Computed values

SiGe:C (F-43m, N_C = 3.7×10²⁰ cm⁻³, 1.56% of Ge sites), chemically ordered alloy, periodic neutral impurities, r2SCAN lattice of the undoped host, spin-orbit coupling neglected by DFT-r2SCAN (remark: not checked against measurements) => ratio of doped to pristine conduction band velocity where EF would lie with one electron per dopant, corrected for the array's zone folding 0.96, spectral weight of the unfolded conduction band at the hypothetical EF for n = N_dopant 83 %, site-projected CB weight on C (at the filling level for 1 electron/dopant) 2.6 %, percentage contribution of the replaced atom to the undoped conduction band, at the level it would fill to if each dopant gave one electron 0.8 %
GaAs (F-43m) with S on 3.12% of the As sites (6.9×10²⁰ cm⁻³), periodic array of neutral dopants, at the undoped r2SCAN lattice, no spin-orbit coupling by DFT-r2SCAN (remark: not checked against measurements) => relative band velocity at EF (doped/undoped, with the dopant-array band-folding correction) 0.94, Bloch character of the unfolded band at the Fermi energy 76 %, contribution of sulfur orbitals to the band on the Fermi surface (FS) 5.2 %, projected weight of the undoped band on the atom to be replaced, at the Fermi surface 1.2 %
SiGe (F-43m) with In on 3.7% of the Si sites (8.7×10²⁰ cm⁻³), ordered alloy, periodic array of neutral dopants, at the undoped r2SCAN lattice, no spin-orbit coupling by TASK on r2SCAN geometries (remark: not checked against measurements) => relative band velocity at EF (doped/undoped, with the dopant-array band-folding correction) 0.96, Bloch character of the unfolded band at the Fermi energy 75 %, contribution of indium orbitals to the band on the Fermi surface (FS) 9.1 %, projected weight of the undoped band on the atom to be replaced, at the Fermi surface 1.5 %
In-site-doped In2O3 (Ia-3) with [Si]/([Si] + [In]) = 3.12% (9.5×10²⁰ cm⁻³), ordered array of neutral impurities, 6 nearest-neighbor O, pure host's r2SCAN lattice, local symmetry -3, spin-orbit coupling neglected by HSE06 on r2SCAN geometries (remark: not checked against measurements; another form is close in energy, and other methods may prefer it) => relative band velocity at EF (doped/undoped, with the dopant-array band-folding correction) 1, Bloch character of the unfolded band at the Fermi energy 97 %, contribution of silicon orbitals to the band on the Fermi surface (FS) 0.9 %, projected weight of the undoped band on the atom to be replaced, at the Fermi surface 1.7 %
4H-SiC (P63mc) doped with 7.6×10²⁰ cm⁻³ Al (1.56% of the Si sublattice), periodic neutral impurity centers of 3m symmetry, hexagonal site with a first shell of 4 C, pristine r2SCAN lattice vectors, non-SOC calculation by LAK on r2SCAN geometries (remark: not checked against measurements; another form is close in energy, and other methods may prefer it) => relative band velocity at EF (doped/undoped, with the dopant-array band-folding correction) 0.93, Bloch character of the unfolded band at the Fermi energy 83 %, contribution of aluminum orbitals to the band on the Fermi surface (FS) 2.2 %, projected weight of the undoped band on the atom to be replaced, at the Fermi surface 0.4 %
GaAs (F-43m) with Sn on 6.25% of the Ga sites (1.4×10²¹ cm⁻³), periodic array of neutral dopants, at the undoped r2SCAN lattice, no spin-orbit coupling by HSE06 on r2SCAN geometries (remark: not checked against measurements) => relative band velocity at EF (doped/undoped, with the dopant-array band-folding correction) 1, Bloch character of the unfolded band at the Fermi energy 83 %, contribution of tin orbitals to the band on the Fermi surface (FS) 14 %, projected weight of the undoped band on the atom to be replaced, at the Fermi surface 3.9 %
V-substituted 2H-MoS2 (P63/mmc, 12.5% of the Mo sublattice, 2.3×10²¹ dopants/cm³), layered bulk, neutral dopants in a periodic supercell, undoped r2SCAN+rVV10 lattice parameters, without SOC by LAK on r2SCAN+rVV10 geometries (remark: not checked against measurements; the band is ill-defined at some k-points) => relative band velocity at EF (doped/undoped, with the dopant-array band-folding correction) 1, Bloch character of the unfolded band at the Fermi energy 76 %, contribution of vanadium orbitals to the band on the Fermi surface (FS) 6.1 %, projected weight of the undoped band on the atom to be replaced, at the Fermi surface 7.9 %
Si3Ge (P-4m2) containing 1.5×10²¹ Al atoms/cm³ in place of 4.17% of the Si atoms, ordered alloy, periodic array of neutral dopants, site beside 2 Si and 2 Ge, at the undoped r2SCAN lattice, site symmetry mm2, no spin-orbit coupling by DFT-r2SCAN (remark: not checked against measurements; another form is close in energy, and other methods may prefer it) => relative band velocity at EF (doped/undoped, with the dopant-array band-folding correction) 0.98, Bloch character of the unfolded band at the Fermi energy 79 %, contribution of aluminum orbitals to the band on the Fermi surface (FS) 5.4 %, projected weight of the undoped band on the atom to be replaced, at the Fermi surface 2.8 %
3C-SiC (F-43m) containing 1.8×10²¹ cm⁻³ of substitutional As_Si (3.7% of the Si sublattice), neutral dopants on a regular lattice, r2SCAN cell of the dopant-free crystal, SOC off by HSE06 on r2SCAN geometries (remark: not checked against measurements) => relative band velocity at EF (doped/undoped, with the dopant-array band-folding correction) 1.01, Bloch character of the unfolded band at the Fermi energy 99 %, contribution of arsenic orbitals to the band on the Fermi surface (FS) 4.6 %, projected weight of the undoped band on the atom to be replaced, at the Fermi surface 2.5 %
tungsten-doped R3m InGaZnO4 with a dopant concentration of 1.4×10²¹ cm⁻³ (11.1% of the indium sites), gallium and zinc occupying different crystal layers, neutral dopant superlattice, r2SCAN cell parameters of the undoped host, site symmetry m (Cs), SOC excluded by LAK on r2SCAN geometries (remark: not checked against measurements; the mass is rough, as the band is strongly mixed; dopant states pin the Fermi level, so the carrier count is an estimate) => band velocity relative to the undoped band's (corrected for the array's band folding, conduction band, at the level that 0.5 electrons per dopant would reach) 0.89
Si3Ge (P-4m2) containing 1.5×10²¹ Bi atoms/cm³ in place of 4.17% of the Si atoms, ordered alloy, periodic array of neutral dopants, site beside 2 Si and 2 Ge, at the undoped r2SCAN lattice, site symmetry mm2, no spin-orbit coupling by DFT-r2SCAN (remark: not checked against measurements; another form is close in energy, and other methods may prefer it) => relative band velocity at EF (doped/undoped, with the dopant-array band-folding correction) 0.97, Bloch character of the unfolded band at the Fermi energy 86 %, contribution of bismuth orbitals to the band on the Fermi surface (FS) 8.7 %, projected weight of the undoped band on the atom to be replaced, at the Fermi surface 3.0 %
P-substituted 3C-SiC (F-43m, 1.56% of the C sublattice, dopant concentration 7.6×10²⁰ cm⁻³), neutral dopants on a regular lattice, r2SCAN cell of the dopant-free crystal, SOC off by LAK on r2SCAN geometries (remark: not checked against measurements) => relative band velocity at EF (doped/undoped, with the dopant-array band-folding correction) 1, Bloch character of the unfolded band at the Fermi energy 93 %, contribution of phosphorus orbitals to the band on the Fermi surface (FS) 2.0 %, projected weight of the undoped band on the atom to be replaced, at the Fermi surface 0.4 %